First-principles data

Formula, Symmetry, Case, Theory, net magnetic moment μ [μ_B/atom]
FeAu2Rh, I-4m2, under 4 GPa pressure, WC, 0.98